{"formula": "isolated Mn(ads) at step B (triangular microfacet) of Re(0001)", "xc": "r²SCAN+rVV10", "nearest-neighbor Re distance at the step foot [angstrom]": 2.64, "Bader charge at the foot of the step [e]": 0.55, "absolute Hirshfeld spin moment at the foot of the step [μ_B]": 4.30}